With RPBE on r2SCAN+rVV10 geometries, we obtain for ferroelectric orthorhombic (Pca2_1) Hf0.5Zr0.5O2(111) sandwiched between short-circuited Rh(111) electrodes (6 cation planes thick, ordered alloy, fcc Rh strained to fit the film, abrupt single-domain model, polarization counted from cubic fluorite, polarized from bottom to top, with one O vacancy just above cation plane 1 from the bottom (by its place in the cubic fluorite), on a site that is threefold in the bulk, one per 45 Å², neutral cell) (remark: not checked against measurements; the vacancy moved to another sort of site, and these values are for that one) an uncorrected energy cost of creating a vacancy, taking O2 at 0 K as the reference state of 2.60 eV.
With transition-state theory on rev-vdW-DF2//r2SCAN+rVV10, we obtain for the reaction OH* + EtSH → SEt* + H2O (surface group's replacement) on amorphous InGaZnO4 with 6.9 OH per nm² (1.16 nm² cell) (remark: not checked against measurements; one patch of a glass that a learned potential made) a base-10 logarithm of the forward reaction rate (s⁻¹ per vacant site) for the gaseous reactant at 1 Torr and 200 °C of 4.5, a base-10 logarithm of the forward reaction rate (s⁻¹ per vacant site) for the gaseous reactant at 1 Torr and 300 °C of 3.8, a base-10 logarithm of the forward reaction rate (s⁻¹ per vacant site) for the gaseous reactant at 1 Torr and 400 °C of 3.3, a lg(k/s⁻¹) for passage over the barrier from the adsorbed state at 100 °C of 9.7, a lg(k/s⁻¹) for passage over the barrier from the adsorbed state at 200 °C of 10.2 and a lg(k/s⁻¹) for passage over the barrier from the adsorbed state at 300 °C of 10.6.
With HSE06 at r2SCAN's lattice, we obtain for La on Zr's site next to interstitial H in HfZrO4 (Pc) (polar orthorhombic phase, Hf and Zr in alternate (001) planes, charge 0, C1 symmetry) a bond length r(H–O) in the defect centre of 0.969 Å and a H···A distance (A = nearest acceptor faced by the defect H, here O) of 1.911 Å.
Calculations on a parallel-plate capacitor of wurtzite-type Al0.67Sc0.33N(0001) with both Pt(111) plates grounded (8 cation planes thick, ordered alloy with zigzag chains of the rarer cation, fcc Pt strained to fit the film, abrupt single-domain model, polarized from bottom to top, with one N vacancy in the layer of cation plane 4 from the bottom, one per 55 Å², neutral cell, planes counted from the interface that the polarization points away from) with r2SCAN+rVV10 (remark: not checked against measurements) yield a polar cation–anion offset (out of plane, cation plane no. 1) of 0.38 Å, a polar cation–anion offset (out of plane, cation plane no. 2) of 0.44 Å, a polar cation–anion offset (out of plane, cation plane no. 3) of 0.43 Å, a polar cation–anion offset (out of plane, cation plane no. 4) of 0.50 Å, a polar cation–anion offset (out of plane, cation plane no. 5) of 0.55 Å and a polar cation–anion offset (out of plane, cation plane no. 6) of 0.54 Å.
With harmonic transition-state theory on optB88-vdW//rev-vdW-DF2, we obtain for the reaction Ni(acac)2* → Ni(acac)* + acac* on Ni/Si-terminated NiSi(111) precovered with 2.6 Si per nm² (1.54 nm² cell, acac: acetylacetonate) (remark: the same calculation in rev-vdW-DF2 missed its lab check on clean surfaces' barriers; DFT didn't follow the whole path; may be too fast, as any rise to the separated fragments isn't counted) a log₁₀ of the forward rate constant k_f (s⁻¹) at 200 °C of 11.9, a log₁₀ of the forward rate constant k_f (s⁻¹) at 300 °C of 12.0, a log₁₀ of the forward rate constant k_f (s⁻¹) at 400 °C of 12.1 and a log10 of the reaction probability per gas-surface collision at 300 °C of 0.0.
Calculations on SiMe3(NHSiMe3) adsorbed on bare monoclinic HfO2(001) (coverage 0.95 per nm², reacted: split into SiC3H10N (on Hf) and SiC3H9 (on O), 1 Si-N bond opened) with r2SCAN+rVV10 (remark: not checked against measurements; the surface is metastable, as it has a lower form; other products may be lower) yield a ΔE_ads, reactive, from the gas phase (exothermic < 0) of -3.08 eV.
With r2SCAN on HSE06 geometries, we obtain for C on B's site next to C on N's site in h-BN (P63/mmc) (at the measured lattice, charge +1, spin 1/2, about C2v symmetry, nucleus: B with 2 N at 1.43 Å and 1 C at 1.54 Å, 1.54 Å from the atom with the most spin, mean of 2 alike) (remark: in a test radical the isotropic part was over 25% off the all-electron value) an isotropic ¹¹B hyperfine coupling constant of -19.7 MHz and a dipolar hyperfine coupling T of ¹¹B (A∥ = a_iso + 2T) of 1.15 MHz.
Calculations on Zr on Si's site next to Zr on Si's site in α-quartz SiO2 (P3221) (charge +1, spin 1/2, about C1 symmetry, nucleus: Si with 4 O at 1.60 to 1.62 Å, 3.26 Å from the atom with the most spin) with HSE06 (remark: the isotropic part lacks core polarization) yield a ²⁹Si principal hyperfine coupling constant (smallest in magnitude) of 0.63 MHz, a ²⁹Si principal hyperfine coupling constant (intermediate in magnitude) of 1.88 MHz and a ²⁹Si HF tensor principal value A_ii (largest in magnitude) of 2.05 MHz.
Calculations on the recoil ejection of SiBr from the surface of Si(100)-(2×1):Br with one Br per dimer Si atom (whole SiBr group kicked along the outward surface normal, 3 Si–Si bonds to the surface, group's Si atom 2.10 Å below the topmost atom, 1.18 nm² cell, 0 K) with r2SCAN yield a mean Si-Si bond length between it and the surface before the kick of 2.37 Å, a length of the group's internal Si-Br bond before the kick of 2.22 Å and a net Bader (AIM) charge on the group in the pre-recoil state of -0.06 e.
With r2SCAN, we obtain for an O atom (bonded to 1 In and 2 Zn; 2.77 Å from the defect) at an O vacancy (charge 0; the missing O was bonded to 3 In and 1 Zn; nearest metals In at 1.7 Å, Zn at 1.9 Å, In at 2.5 Å, In at 2.6 Å and In at 3.2 Å) in non-crystalline In–Ga–Zn oxide with [In]:[Ga]:[Zn] = 2:1:3 (remark: such values missed their lab check; a learned potential made the glass; includes a lasting rearrangement of the glass) a ¹⁷O quadrupolar coupling constant C_Q of 4.72 MHz and a quadrupolar asymmetry parameter η_Q of 0.85.
Calculations on an O atom (bonded to 2 In and 2 Zn; 3.37 Å from the defect) at interstitial H (charge +1; as a hydroxyl; nearest metals Ga at 2.5 Å, In at 2.6 Å, In at 2.6 Å, In at 2.9 Å and In at 3.1 Å) in amorphous In-Ga-Zn oxide (In:Ga:Zn = 5:1:3) with r2SCAN (remark: not checked against measurements; a learned potential made the glass; without the cell's charged background, about 0.2 eV higher per unit of positive charge; with the core hole its sign may differ) yield an O 1s XPS binding energy shift (initial-state approximation) referenced to the mean of all O sites in the defect-free film of 0.22 eV and an initial-state O 1s core-level binding energy shift relative to the same atom in the defect-free structure of 0.05 eV.
Calculations on the formation of [Ce(NCS)(H2O)7]²⁺ from [Ce(H2O)8]³⁺ and NCS⁻ in aqueous solution with release of H2O (ligand, in any protonation state: thiocyanate) with PBE0-D3(BJ)/SMD//B3LYP-D4 with no outer waters (remark: the same calculation in ωB97M-V/SMD missed its lab check; the method's mean absolute error on like measurements is 10.0 log units) yield a base-10 logarithm of the binding constant K at 25 °C of 4.2.
With r2SCAN+rVV10, we obtain for a capacitor at V = 0 (film: wurtzite Zn0.67Mg0.33O (0001), both electrodes: HfN (111) with N termination) (thickness 8 cation layers, zigzag-chain ordering of the minority cation, B1-HfN strained to the film's in-plane lattice, single domain, abrupt interfaces, P pointing from the first layer to the last) (remark: not checked against measurements; an electrode reconstructed) a polar cation–anion offset (out of plane, cation plane no. 1) of 0.57 Å, a polar cation–anion offset (out of plane, cation plane no. 2) of 0.59 Å, a polar cation–anion offset (out of plane, cation plane no. 3) of 0.59 Å, a polar cation–anion offset (out of plane, cation plane no. 4) of 0.59 Å, a polar cation–anion offset (out of plane, cation plane no. 5) of 0.59 Å and a polar cation–anion offset (out of plane, cation plane no. 6) of 0.59 Å.
Calculations on V_N near the Si3N4/GaN interface on the polar faces of GaN (GaN(000-1)/a-Si3N4, N face, interface 2, 1.8 Å into a-Si3N4, site coordinated by 3 Si) with HISS (remark: one site in one model; the same calculation in HSE06 missed its lab check) yield an effective correlation energy U_eff at charge state +2 of 0.80 eV, an effective correlation energy U_eff at charge state +1 of 1.30 eV and an effective correlation energy U_eff at charge state 0 of -1.58 eV.
Calculations on an In atom (bonded to 5 O; 3.48 Å from the defect) at an O vacancy holding two H (charge 0; as two H on metals; the missing O was bonded to 2 In and 1 Zn; nearest metals Zn at 1.9 Å, In at 2.2 Å, In at 2.4 Å, Zn at 3.2 Å and In at 3.4 Å) in amorphous indium zinc oxide with an atomic In:Zn ratio of 5:1 with r2SCAN (remark: such values missed their lab check, which had only other elements; a learned potential made the glass; the structure isn't a minimum in HSE06) yield a ¹¹⁵In NMR quadrupolar coupling parameter C_Q of 309 MHz and a quadrupolar asymmetry parameter η_Q of 0.58.
Calculations on Nb on Ga's site in wurtzite GaN (P63mc) (charge 0, spin 1, about C3v symmetry, nucleus: Ga with 4 N at 1.93 to 1.96 Å, 3.32 Å from the atom with the most spin, mean of 3 alike) with HSE06 yield a C_Q(⁶⁹Ga) of -5.18 MHz, an electric field gradient asymmetry parameter of 0.41, a Voronoi spin population of the atom of 0.013 electrons, a s-orbital spin population in the atom's PAW sphere of 0.003 electrons, an atomic p spin population ρ_p (PAW sphere) of 0.005 electrons and a d-orbital spin population in the atom's PAW sphere of 0.002 electrons.